Computed values

* amorphous InGaZnO4 quenched at 3 K/ps, O atom (bonded to 2 Ga and 2 Zn; 2.98 Å from the defect) at interstitial H (charge -1; as H on metal; nearest metals Zn at 1.6 Å, Zn at 1.8 Å, Ga at 3.0 Å, Zn at 3.4 Å and Zn at 3.4 Å): r2SCAN (remark: such values missed their lab check; a learned potential made the glass; usually not the lowest form at this charge; includes a lasting rearrangement of the glass) ¹⁷O quadrupolar coupling constant C_Q 3.33 MHz, EFG asymmetry parameter η 0.39